First-principles data

* amorphous InGaZnO4 generated with a cooling rate of 270 K/ps, Ga atom (with a share of the trapped electrons; neighbours O at 1.90, 1.95 and 1.95 Å; nearest metal In at 2.92 Å; 1.5 Å from the defect) at an O vacancy (charge 0; the missing O was bonded to 1 In, 1 Ga and 2 Zn; nearest metals Ga at 1.5 Å, In at 1.9 Å, Zn at 2.2 Å, Zn at 2.5 Å and In at 3.5 Å): HSE06 on r2SCAN geometries (remark: such values missed their lab check; a learned potential made the glass) ⁷¹Ga quadrupole coupling C_Q (eQV_zz/h) 13.3 MHz, electric-field-gradient (EFG) asymmetry η 0.53